Calculated properties

formula  space group  case  theory  remark  result
B-Nb2O5  #15  C_i defect  DD-RSH-CAM  a lower state may be missing; this method missed its lab check on levels  0–0 transition energy for hole capture starting from charge state +3 3.90 eV; relaxation energy for hole capture in charge state +3 1.18 eV; mean phonon energy of the q → q + 1 hole-capture transition with q = +3 90 meV; lower-bound Huang-Rhys factor for capture of a hole by the defect with charge +3 13.0; classical NMP hole-capture barrier (initial charge state +3) 1.57 eV; photoluminescence peak energy for radiative recombination of a valence-band hole with the defect in charge state +3 2.72 eV
diamond cubic Si  #227  B_i defect  r²SCAN with HSE06 band edges  a lower state may be missing  0–0 transition energy for hole capture starting from charge state -1 0.94 eV; relaxation energy for hole capture in charge state -1 0.20 eV; mean phonon energy of the q → q + 1 hole-capture transition with q = -1 34 meV; lower-bound Huang-Rhys factor for capture of a hole by the defect with charge -1 6.0; classical NMP hole-capture barrier (initial charge state -1) 0.68 eV; photoluminescence linewidth at 300 K for recombination of a valence-band hole with the defect in charge state -1 0.26 eV
4H-SiC  P63mc  Re on Si's site, on the 2b site with 4 C neighbours at a mean 1.89 Å  r²SCAN with HSE06 band edges  -  0–0 transition energy for hole capture starting from charge state 0 2.08 eV; relaxation energy for hole capture in charge state 0 0.25 eV; mean phonon energy of the q → q + 1 hole-capture transition with q = 0 83 meV; lower-bound Huang-Rhys factor for capture of a hole by the defect with charge 0 3.0; classical NMP hole-capture barrier (initial charge state 0) 3.32 eV; photoluminescence linewidth at 300 K for recombination of a valence-band hole with the defect in charge state 0 0.35 eV
rutile TiO2  -  Cl_O defect  DFT-HSE06  this method missed its lab check on levels  0–0 transition energy for hole capture starting from charge state 0 3.22 eV; relaxation energy for hole capture in charge state 0 0.93 eV; mean phonon energy of the q → q + 1 hole-capture transition with q = 0 80 meV; lower-bound Huang-Rhys factor for capture of a hole by the defect with charge 0 11.6; classical NMP hole-capture barrier (initial charge state 0) 1.42 eV; photoluminescence peak energy for radiative recombination of a valence-band hole with the defect in charge state 0 2.29 eV
α-quartz GeO2  P3121  interstitial F  DFT-HSE06  a lower state may be missing; this method missed its lab check on levels  ZPL energy for electron capture by the 0 charge state 3.66 eV; lattice relaxation energy for electron capture by the 0 charge state 2.18 eV; peak emission energy E_em for electron capture at charge 0 (if radiative) 1.48 eV; PL band width W(300 K) for electron capture by the 0 state 0.94 eV
alpha-GeSe  Pnma  interstitial O  r²SCAN+rVV10 with HSE06 band edges  a lower state may be missing  0–0 transition energy for hole capture starting from charge state -2 0.69 eV
cubic GaAs  -  W_Ga defect  DD-RSH-CAM  -  0–0 transition energy for hole capture starting from charge state 0 0.90 eV; relaxation energy for hole capture in charge state 0 0.22 eV; mean phonon energy of the q → q + 1 hole-capture transition with q = 0 22 meV; lower-bound Huang-Rhys factor for capture of a hole by the defect with charge 0 10.2; classical NMP hole-capture barrier (initial charge state 0) 0.52 eV; photoluminescence peak energy for radiative recombination of a valence-band hole with the defect in charge state 0 0.68 eV
C-type Dy2O3  -  B_O defect  DD-RSH-CAM  an unsure finite-size correction  ZPL energy for electron capture by the +5 charge state 3.48 eV; lattice relaxation energy for electron capture by the +5 charge state 1.02 eV; average phonon energy ⟨ħω⟩ for electron trapping at a defect of charge +5 47 meV; lower bound on the HR factor for electron capture at charge +5 21.7; classical electron capture barrier ΔE_b (initial charge +5) 1.49 eV; peak emission energy E_em for electron capture at charge +5 (if radiative) 2.47 eV
MgO  Fm-3m  B on Mg's site  r²SCAN with HSE06 band edges  this method missed its lab check on levels  0–0 transition energy for hole capture starting from charge state 0 5.52 eV; relaxation energy for hole capture in charge state 0 1.94 eV; mean phonon energy of the q → q + 1 hole-capture transition with q = 0 82 meV; lower-bound Huang-Rhys factor for capture of a hole by the defect with charge 0 23.7; classical NMP hole-capture barrier (initial charge state 0) 1.65 eV; photoluminescence linewidth at 300 K for recombination of a valence-band hole with the defect in charge state 0 0.98 eV
alpha-GeTe  #160  Ni_i defect  DD-RSH-CAM  a lower state may be missing; a charge may not be stable; this method missed its lab check on levels  ZPL energy for electron capture by the +2 charge state 0.36 eV; lattice relaxation energy for electron capture by the +2 charge state 0.16 eV; average phonon energy ⟨ħω⟩ for electron trapping at a defect of charge +2 16 meV; lower bound on the HR factor for electron capture at charge +2 9.9; classical electron capture barrier ΔE_b (initial charge +2) 0.06 eV
As1 Ge1 Se1  #52  H_Se defect  r²SCAN+rVV10 with HSE06 band edges  this method missed its lab check on levels  0–0 transition energy for hole capture starting from charge state -1 1.26 eV; relaxation energy for hole capture in charge state -1 0.25 eV; mean phonon energy of the q → q + 1 hole-capture transition with q = -1 37 meV; classical NMP hole-capture barrier (initial charge state -1) 1.03 eV; photoluminescence linewidth at 300 K for recombination of a valence-band hole with the defect in charge state -1 0.29 eV
β-Ga2O3  #12  Ti_Ga defect, 4i Wyckoff site, 6 O neighbours, mean distance 2.00 Å  DFT-HSE06  this method missed its lab check on levels  0–0 transition energy for hole capture starting from charge state 0 3.52 eV; relaxation energy for hole capture in charge state 0 1.06 eV; mean phonon energy of the q → q + 1 hole-capture transition with q = 0 75 meV; lower-bound Huang-Rhys factor for capture of a hole by the defect with charge 0 14.1; classical NMP hole-capture barrier (initial charge state 0) 1.42 eV; photoluminescence peak energy for radiative recombination of a valence-band hole with the defect in charge state 0 2.46 eV
cubic Y2O3  -  Ir_Y defect, at the 8a Wyckoff position with 6 O nearest neighbours, average distance 2.28 Å  DD-RSH-CAM  -  ZPL energy for electron capture by the +1 charge state 3.64 eV; lattice relaxation energy for electron capture by the +1 charge state 1.06 eV; average phonon energy ⟨ħω⟩ for electron trapping at a defect of charge +1 72 meV; lower bound on the HR factor for electron capture at charge +1 14.8; classical electron capture barrier ΔE_b (initial charge +1) 1.57 eV; peak emission energy E_em for electron capture at charge +1 (if radiative) 2.58 eV
C  #227  Mn_i defect  DFT-HSE06  a lower state may be missing; this method missed its lab check on levels  0–0 transition energy for hole capture starting from charge state -1 3.40 eV; relaxation energy for hole capture in charge state -1 0.24 eV; mean phonon energy of the q → q + 1 hole-capture transition with q = -1 89 meV; lower-bound Huang-Rhys factor for capture of a hole by the defect with charge -1 2.7; classical NMP hole-capture barrier (initial charge state -1) 10.46 eV; photoluminescence peak energy for radiative recombination of a valence-band hole with the defect in charge state -1 3.16 eV
ordered Sc0.125Al0.875N  #8  B_N defect, ordered compound, not a random alloy, Wyckoff site 2a, 4 × Al at d_avg = 1.94 Å  DFT-HSE06  -  ZPL energy for electron capture by the 0 charge state 2.70 eV; lattice relaxation energy for electron capture by the 0 charge state 0.85 eV; average phonon energy ⟨ħω⟩ for electron trapping at a defect of charge 0 72 meV; lower bound on the HR factor for electron capture at charge 0 11.8; classical electron capture barrier ΔE_b (initial charge 0) 1.02 eV; peak emission energy E_em for electron capture at charge 0 (if radiative) 1.86 eV
ordered Ga0.125Al0.875N  #8  Er_Ga defect, alloy with ordered site occupancies  DD-RSH-CAM  -  ZPL energy for electron capture by the +1 charge state 5.31 eV; lattice relaxation energy for electron capture by the +1 charge state 0.83 eV; average phonon energy ⟨ħω⟩ for electron trapping at a defect of charge +1 71 meV; lower bound on the HR factor for electron capture at charge +1 11.7; classical electron capture barrier ΔE_b (initial charge +1) 6.07 eV; peak emission energy E_em for electron capture at charge +1 (if radiative) 4.48 eV